Al1 Ga1 In1 N3 (P3m1, no. 156), neutral N-site vacancy (V_N) (next to 3 Al and 1 Ga), relative to the pure elements, supercell of 36 atoms by PBEsol -> formation energy 4.6 eV
zinc blende BeSe (F4̄3m, no. 216), neutral Se-site vacancy (V_Se), supercell of 32 atoms, under beryllium-rich conditions by r²SCAN (remark: doubtful) -> formation energy 3.4 eV
Al3In (I4/mmm), neutral C interstitial, 36-atom cell, In-rich by r²SCAN -> formation energy 0.8 eV
C1 Hf2 N2 Zr2 (R3m, no. 160), neutral Hf-site vacancy (V_Hf) (6-fold site), relative to the pure elements, supercell of 28 atoms by WC (remark: doubtful: it includes the strain energy of another functional's geometry) -> formation energy 5.8 eV
zinc blende BP (F4̄3m, no. 216), neutral P-site vacancy (V_P), supercell of 32 atoms, under boron-rich conditions by PBE+D3(BJ) (remark: doubtful: it includes the strain energy of another functional's geometry) -> formation energy 5.2 eV
half-Heusler ScPdSb (F-43m), neutral Cu interstitial, 24-atom cell, from the pure elements by LDA (remark: doubtful: it includes the strain energy of another functional's geometry) -> formation energy 1.0 eV
Nb1 S4 W1 (Pmmn, no. 59), neutral W antisite on the Nb site (W_Nb), relative to the pure elements, supercell of 24 atoms by PBE+D3(BJ) -> formation energy 0.6 eV
Hf1 N5 Nb1 Zr3 (Cm, no. 8), neutral N-site vacancy (V_N) (next to 1 Hf and 5 Zr), relative to the pure elements, supercell of 30 atoms by PBE (remark: doubtful: it includes the strain energy of another functional's geometry) -> formation energy 3.4 eV
ordered Ge₀.₅Si₂.₅N₄ (R3̄m, no. 166), neutral N-site vacancy (V_N) (next to 4 Si), relative to the pure elements, supercell of 28 atoms by PET-OMat-S (machine-learned potential) -> formation energy 4.2 eV
S2 Se1 (C2, no. 5), neutral S antisite on the Se site (S_Se), supercell of 24 atoms, under selenium-rich conditions by PBE+D3(BJ) -> formation energy 0.0 eV
Mg1 S1 Sn1 Te1 (R3m, no. 160), neutral S antisite on the Te site (S_Te), relative to the pure elements, supercell of 28 atoms by r2SCAN+rVV10 -> formation energy -0.7 eV
Ga1 In2 Sb3 (P3m1, no. 156), neutral Li at an interstitial site (Liᵢ), relative to the pure elements, supercell of 24 atoms by PBEsol -> formation energy -0.3 eV
ordered W₀.₅Mo₀.₅S₂ (R3m, no. 160), neutral Li at an interstitial site (Liᵢ), relative to the pure elements, supercell of 24 atoms by PBE+D3(BJ) -> formation energy -0.6 eV
Al2 In1 P3 (P3m1, no. 156), neutral native P interstitial (Pᵢ), relative to the pure elements, supercell of 24 atoms by PBE -> formation energy 2.9 eV
Cd1 Se3 Zn2 (P6₃mc, no. 186), neutral Cd-site vacancy (V_Cd), relative to the pure elements, supercell of 48 atoms by PET-OMAD-S+D3(BJ) (machine-learned potential) -> formation energy 2.3 eV
Al2 Co1 Rh1 (P4/mmm, no. 123), neutral Rh antisite on the Co site (Rh_Co), relative to the pure elements, supercell of 32 atoms by MACE-MPA-0 (machine-learned potential) -> formation energy -1.0 eV
Al7 Ba1 Ge1 Sr1 (P4mm, no. 99), neutral Al-site vacancy (V_Al) (site 4 of 5), relative to the pure elements, supercell of 30 atoms by PBE -> formation energy 1.1 eV
Re1 Si1 Zr1 (P31m, no. 157), neutral Re-site vacancy (V_Re), relative to the pure elements, supercell of 27 atoms by r²SCAN -> formation energy 2.4 eV
ordered Cd₀.₅Zn₀.₅Se₀.₅Te₀.₅ (R3m, no. 160), neutral Te antisite on the Se site (Te_Se), relative to the pure elements, supercell of 28 atoms by SevenNet-l3i5 (machine-learned potential) -> formation energy 0.5 eV
delafossite PdCrO₂, neutral C at an interstitial site (Cᵢ), relative to the pure elements, supercell of 28 atoms by SCAN (remark: not the ground state; doubtful: it includes the strain energy of another functional's geometry) -> formation energy 2.5 eV
In4S5Se (C2), neutral Se-on-S antisite (site 3 of 3), 40-atom cell, from the pure elements by LDA -> formation energy 0.4 eV
In3Te4 (Fd-3m), neutral Te-on-In antisite (6-fold site), 28-atom cell, In-rich by PBEsol -> formation energy 1.9 eV
Ge1 Sb2 Te4 (R3m, no. 160), neutral Te-site vacancy (V_Te) (next to 3 Sb), relative to the pure elements, supercell of 28 atoms by PBEsol (remark: doubtful: it includes the strain energy of another functional's geometry) -> formation energy 1.6 eV
Pt3 S1 Se7 Ta1 (P3m1, no. 156), neutral S antisite on the Se site (S_Se) (site 5 of 7), relative to the pure elements, supercell of 36 atoms by PET-OMAD-S (machine-learned potential) (remark: doubtful: it includes the strain energy of another functional's geometry) -> formation energy -0.5 eV
trigonal Se (P3221), neutral Se vacancy, 27-atom cell, from the pure elements by WC (remark: doubtful: it includes the strain energy of another functional's geometry) -> formation energy 1.2 eV
ordered Mg₀.₅Zn₀.₅O (P3m1, no. 156), neutral Zn-site vacancy (V_Zn) (site 1 of 3), relative to the pure elements, supercell of 48 atoms by SevenNet-l3i5 (machine-learned potential) -> formation energy 4.0 eV
Ca1 Cu5 (P6/mmm, no. 191), neutral Ca-site vacancy (V_Ca), supercell of 36 atoms, under calcium-rich conditions by PET-OMAD-S (machine-learned potential) -> formation energy 2.6 eV
CaCH2O3Cl (C2/m), neutral Cl vacancy, 32-atom cell, from the pure elements by PET-OMat-S (machine-learned potential) -> formation energy 2.8 eV
CdHgSe2 (P-4m2), neutral F interstitial, 32-atom cell, from the pure elements by vdW-DF-C09 (remark: doubtful: it includes the strain energy of another functional's geometry) -> formation energy -2.0 eV
ordered In₀.₅Al₀.₅Sb (P4̄m2, no. 115), neutral Sb antisite on the Al site (Sb_Al), relative to the pure elements, supercell of 32 atoms by PET-MAD-S 1.6 (machine-learned potential) -> formation energy 1.5 eV
Mo₂GaC MAX phase, neutral C-site vacancy (V_C), relative to the pure elements, supercell of 32 atoms by PBEsol -> formation energy 0.2 eV
hexagonal TaB₂, neutral B-site vacancy (V_B), supercell of 24 atoms, under tantalum-rich conditions by MACE-MPA-0 (machine-learned potential) -> formation energy -0.7 eV